Calculated properties

[binary-encounter-Bethe (BEB) theory on G0W0 levels//ωB97X-D3(BJ)] gaseous Fe(dmbd)(CO)2, name: dicarbonyl(2,3-dimethylbutadiene)iron (remark: not checked against measurements; a ground state's spin is unsure): total electron impact ionisation cross-section at 8 eV = 0.134 Å², total electron impact ionisation cross-section at 10 eV = 0.853 Å², total electron impact ionisation cross-section at 12 eV = 1.81 Å², total electron impact ionisation cross-section at 15 eV = 3.85 Å², total electron impact ionisation cross-section at 20 eV = 9.04 Å², total electron impact ionisation cross-section at 30 eV = 17.2 Å²